Within r²SCAN, Ga2 S3 Se1 Zn1 (space group Cm) is found to have a formation energy of -0.9 eV per atom. Within LAK, Be1 Cd2 S4 Zn1 (space group R3m) (remark: doubtful: it includes the strain energy of another functional's geometry) is found to have a formation energy of -0.9 eV per atom.